Calculations on FeCo6 (space group R-3m) (+1.5% biaxial strain in the (0001) plane) with DFT-PBEsol yield a volume of 11 Å³ per atom.
Calculations on cubic PdS<sub>2</sub> with SCAN yield a density of states within about 0.4 eV of the Fermi level of 0.545 states/eV per atom.
With rev-vdW-DF2, we obtain for LaSn<sub>3</sub> (space group Pm-3m) (same cell size and shape as LaPb<sub>3</sub>) (remark: doubtful) a density of states within about 0.2 eV of the Fermi level of 0.588 states/eV per atom and a mean Fermi velocity of 5.857 10⁵ m/s.
Calculations on PdNi (space group R-3m) (+1.5% biaxial strain parallel to (0001), zero out-of-plane strain) with DFT-PBE yield a net moment of 0.5 μB per atom.
With DFT (r2SCAN), we obtain for PtCo7Ge7Si (space group Cm) a density of states within about 0.4 eV of the Fermi level of 0.509 states/eV per atom.
Calculations on ZnCu<sub>2</sub> (space group I4/mmm) with PW91 yield a computed band gap of 0.0 eV.
With EAM (force field), we obtain for L10 NiFe (space group P4/mmm) a lowest optical phonon at the zone centre (negative if imaginary) of 376.3 cm⁻¹.
With HSE06@PBE, we obtain for HfSn<sub>3</sub>O<sub>8</sub> (space group P-4m2) a computed band gap of 2.8 eV.
Calculations on CoPd (space group P3m1) ((11-20) plane strained biaxially by +2%) with SevenNet-0 (machine-learned potential) yield an energy relative to the unstrained cell of 8.128 meV/atom and a mean in-plane stress, positive in tension of 4.787 GPa.
Calculations on a nanosheet of Ge<sub>2</sub>Sc<sub>2</sub>S<sub>5</sub> with DFT (r2SCAN) yield an ionization potential of 6.2 eV.
Calculations on PtOS (space group P3m1) with vdW-DF yield an energy of formation of -0.5 eV per atom.
With HSE06@PBE, we obtain for ilmenite-type LiNbO3 (space group R-3) a computed smallest direct gap of 5.870 eV. When LiNbO3 (R3c) is measured, the smallest direct gap is 3.9 eV (single crystal, 298 K, direct transition).